DFT results

According to vdW-DF3-opt1, hexagonal Ba2CuAu (space group P6_3/mmc) has a density of states within about 0.2 eV of the Fermi energy of 0.656 states/eV per atom.
At the DFT (r2SCAN) level, orthorhombic KLi2Bi (space group Pmmn) shows a hole effective mass m_h* harmonically averaged over directions of 0.267 m₀.